First-principles data

formula  space group  case  method  calculated energy gap between occupied and unoccupied states [eV]
WMo3STe7  Cm  neutral Te vacancy (site 1 of 7), 24-atom cell  DFT-LDA  0.151